Simulation summary

| Compound | Space group | System | Method | Remark | Result |
|---|---|---|---|---|---|
| GaCl3 adsorbed on bare C54-TiSi2(001) | - | coverage 0.64 per nm², intact | r2SCAN+rVV10 | not checked against measurements; the thin slab distorts; counts from the monomer, though the vapour can be largely dimers; the surface is metastable, as it has a lower form; at best metastable, as a reacted form is lower in r2SCAN+rVV10 | ΔE_ads (negative means binding) -3.31 eV |
| amorphous WO₃ with 4.1 × 10¹⁴ OH/cm² (model of W native oxide) | - | reaction O-H* + Ru(tmm)(CO)3 → O-Ru(CO)3(tmm·H)* (Ru(tmm)(CO)3 = tricarbonyl(trimethylenemethane)ruthenium), in-plane cell area 1.46 nm², pressure of the gas 10 Pa | transition-state theory on r2SCAN+rVV10 | this method missed its lab check on sticking probabilities; one patch of a glass that a learned potential made; the product can fall back, so it assumes a further step that takes 1 s | log10 of the net turnover frequency in s⁻¹ at 150 °C, neglecting competing reactions -3.1; log10 of the net turnover frequency in s⁻¹ at 250 °C, neglecting competing reactions -4.4; log10 of the net turnover frequency in s⁻¹ at 350 °C, neglecting competing reactions -5.9; log10 of the net turnover frequency in s⁻¹ at 450 °C, neglecting competing reactions -7.0 |
| [RuO₂(H₂O)₄]²⁺ dissolved in water | - | spin-1 octahedral complex | ωB97M-V/SMD//B3LYP-D4 with 12 explicit outer waters | - | avg. total IAO charge on outer H₂O 0.77 e |
| heavily boron-doped β-Ga₂O₃ (C2/m) with dopants occupying 8.33% of the gallium sites (3.2×10²¹ atoms/cm³) | - | periodically repeated neutral dopants, site with 4 O neighbors, r2SCAN lattice constants of the pristine host, no SOC | LAK on r2SCAN geometries | not checked against measurements | calculated band gap Eg of the undoped host 3.246 eV |
| Al₂Y | Fd3̄m | point defect V_Y | DFT-PBEsol | the same calculation in r2SCAN missed its lab check on diffusion in compounds | activation barrier for hopping 0.67 eV; activation energy for diffusion (formation + migration), stoichiometric crystal at 300 °C 2.57 eV |
| α-quartz silicon dioxide | P3₂21 | point defect Zn_Si, charge -1, spin 1/2, about C2 symmetry, nucleus: Si with 4 O at 1.60 to 1.61 Å, 4.1 Å from the atom with the most spin, mean of 2 alike | r2SCAN on HSE06 geometries | the isotropic part lacks core polarization | Fermi-contact hyperfine coupling a for silicon-29 -1.07 MHz; axial component b of the ²⁹Si hyperfine tensor (A∥ = a + 2b) -0.27 MHz |
| bare W(110) surface | - | surface W atom (bonded to 10 W, and to O of the adsorbate; 0.1 Å above the adsorbate-free surface's top heavy atom; one of 2 alike) beside intact adsorbed CO2, θ = 0.88 nm⁻² | RPBE ΔSCF on r2SCAN+rVV10 geometries | its lab check passed, but had no case like this; at best metastable, as a reacted form is lower | BE(W 4f7/2) relative to the Fermi edge with single-line experimental calibration 31.38 eV; W 4f7/2 binding energy shift relative to the substrate peak -0.01 eV |
| CHCHCCO* fragmentation step giving CHCHC* + CO* on an Ir(111) slab | - | - | harmonic transition-state theory on RPBE//rev-vdW-DF2 | - | log₁₀ of the forward rate constant kf (s⁻¹) at 200 °C 10.4; log₁₀ of the forward rate constant kf (s⁻¹) at 300 °C 10.9; log₁₀ of the forward rate constant kf (s⁻¹) at 400 °C 11.3; log10 of the reverse reaction rate per site in s⁻¹ at unit coverages and 300 °C 1.5 |